{"formula": "STe2Y2", "case": "neutral sulfur antisite on the tellurium site (S(Te)) in a sheet, 35-atom supercell", "xc": "DFT-LDA", "electron affinity χ [eV]": 5.22}